DFT-r2SCAN run on interfacial Zn in the Cu(111)/Ti-TiN(111) coincidence interface (Ti-terminated TiN), one solute per 0.66 nm² of interface, lattice-matched at 4:3 surface cells with a 30° twist, mismatch strain of -2.4% and -2.4% taken up by TiN (remark: not checked against measurements; an idealized interface, with no sites tried inside the TiN; the conductor would break within itself first) finished: free-surface segregation energy from a substitutional site in bulk Cu (negative if bound) (solute on the TiN fracture surface) = 0.10 eV
DFT-r2SCAN run on fcc Cu Σ3(112)[1-10] symmetrical tilt grain boundary with Mg solute, 1 solute atom per 0.63 nm² (remark: not checked against measurements) finished: free-surface segregation energy from a substitutional site in bulk Cu (negative if bound) (solute at its most stable site on either fracture surface) = -0.76 eV
r²SCAN+rVV10 run on Ag at the coherent Cu(111)/bilayer h-BN interface, one solute per 0.66 nm² of interface, lattice-matched at 1:1 surface cells with a 0° twist, mismatch strain of 0.7% and 0.7% taken up by BN (remark: not checked against measurements; an idealized interface, with no sites tried inside the BN; includes a transfer of charge that parted faces wouldn't have) finished: free-surface segregation energy from a substitutional site in bulk Cu (negative if bound) (solute on the BN fracture surface) = 2.29 eV
DFT-r2SCAN run on interfacial Zr at coincident Cu(111)/Ru(0001), 1 solute per 0.72 nm², 13:12 surface unit cell match, twist angle 16.1°, Ru strain -2.7% and -2.7% (remark: not checked against measurements; an idealized interface, with no sites tried inside the Ru; the conductor would break within itself first) finished: free-surface segregation energy from a substitutional site in bulk Cu (negative if bound) (solute on the Ru fracture surface) = -1.03 eV
DFT-r2SCAN run on Ti at the Cu(111)/TaN(0001) coincidence interface with N-terminated WC-type TaN, one solute per 0.66 nm² of interface, lattice-matched at 4:3 surface cells with a 30° twist, mismatch strain of -0.6% and -0.6% taken up by TaN (remark: not checked against measurements; an idealized interface, with no sites tried inside the TaN; the two sides sheared, so it depends on the coverage; the fracture surfaces are metastable) finished: free-surface segregation energy from a substitutional site in bulk Cu (negative if bound) (solute on the TaN fracture surface) = -4.19 eV
DFT-r2SCAN run on Zn impurity at the coincidence-matched Cu(111)/Ta(110) (bcc) heterointerface, 1 solute per 0.78 nm², 14:10 surface unit cell match, twist angle 10.2°, Ta strain 3.1% and -2.7% (remark: not checked against measurements; an idealized interface, with no sites tried inside the Ta; the conductor would break within itself first) finished: free-surface segregation energy from a substitutional site in bulk Cu (negative if bound) (solute on the Cu fracture surface) = -0.23 eV
DFT-r2SCAN run on interfacial Al at coincident Cu(111)/Ti(0001), 1 solute per 0.66 nm², 4:3 surface unit cell match, twist angle 30°, Ti strain -0.6% and -0.6% (remark: not checked against measurements; an idealized interface, with no sites tried inside the Ti; the conductor would break within itself first) finished: free-surface segregation energy from a substitutional site in bulk Cu (negative if bound) (solute on the Ti fracture surface) = 0.75 eV
DFT-r2SCAN run on Ru at the Cu(111)/3C-SiC(111) coincidence interface with Si-terminated SiC, one solute per 0.72 nm² of interface, lattice-matched at 13:9 surface cells with a 13.9° twist, mismatch strain of -1.4% and -1.4% taken up by SiC (remark: not checked against measurements; an idealized interface, with no sites tried inside the SiC; the conductor would break within itself first; includes a transfer of charge that parted faces wouldn't have) finished: free-surface segregation energy from a substitutional site in bulk Cu (negative if bound) (solute on the SiC fracture surface) = -0.99 eV
DFT-r2SCAN run on chromium at the coincidence-lattice interface of copper (111) with the oxygen-terminated (0001) face of α-phase Al2O3, one solute per 0.72 nm² of interface, lattice-matched at 13:4 surface cells with a 13.9° twist, mismatch strain of -4.2% and -4.2% taken up by Al2O3 (remark: not checked against measurements; an idealized interface, with no sites tried inside the Al2O3; a lower, rearranged form isn't counted; the host has moments that may be an artifact; the conductor would break within itself first; the fracture surfaces are metastable; the bare oxygen-rich face may have a lower form) finished: free-surface segregation energy from a substitutional site in bulk Cu (negative if bound) (solute on the Cu fracture surface) = -0.42 eV
DFT-r2SCAN run on Pd at the Cu(111)/α-quartz SiO2(0001) coincidence interface with O-terminated SiO2, one solute per 0.66 nm² of interface, lattice-matched at 4:1 surface cells with a 0° twist, mismatch strain of 2.8% and 2.8% taken up by SiO2 (remark: not checked against measurements; an idealized interface, with no sites tried inside the SiO2; the fracture surfaces are metastable; the conductor would break within itself first; the bare oxygen-rich face may have a lower form) finished: free-surface segregation energy from a substitutional site in bulk Cu (negative if bound) (solute on the Cu fracture surface) = -0.21 eV
DFT-r2SCAN run on P at the coincidence interface of Cu(111) with Ta-terminated trigonal Ta2N(0001), one solute atom per 0.72 nm², matched at 13:9 surface cells, rotated by 13.9°, Ta2N strained by -1.2% and -1.2% (remark: not checked against measurements; an idealized interface, with no sites tried inside the Ta2N; the conductor would break within itself first) finished: free-surface segregation energy from a substitutional site in bulk Cu (negative if bound) (solute on the Cu fracture surface) = -1.00 eV
r²SCAN+rVV10 run on Zr-doped Cu(111)/bilayer graphene coincidence interface, 0.66 nm² per solute atom, 12:13 coincidence of surface unit cells, 16.1° in-plane rotation, strain in graphene of -1.5% and -1.5% (remark: not checked against measurements; an idealized interface, with no sites tried inside the graphene) finished: free-surface segregation energy from a substitutional site in bulk Cu (negative if bound) (solute on the Cu fracture surface) = -0.42 eV
DFT-r2SCAN run on In at the Cu/β-Si3N4 coincidence phase boundary, (111) plane of Cu against (0001) plane of β-Si3N4, one solute per 0.50 nm² of interface, lattice-matched at 9:1 surface cells with a 0° twist, mismatch strain of -0.3% and -0.3% taken up by Si3N4 (remark: not checked against measurements; an idealized interface, with no sites tried inside the Si3N4; the conductor would break within itself first; the fracture surfaces are metastable; includes a transfer of charge that parted faces wouldn't have) finished: free-surface segregation energy from a substitutional site in bulk Cu (negative if bound) (solute on the Si3N4 fracture surface) = -0.90 eV
DFT-r2SCAN run on S at the coincidence boundary between Cu (111) and hexagonal wurtzite AlN (0001) terminated by Al, one solute per 0.72 nm² of interface, lattice-matched at 13:9 surface cells with a 13.9° twist, mismatch strain of -2.2% and -2.2% taken up by AlN (remark: not checked against measurements; an idealized interface, with no sites tried inside the AlN; the conductor would break within itself first) finished: free-surface segregation energy from a substitutional site in bulk Cu (negative if bound) (solute on the Cu fracture surface) = -2.21 eV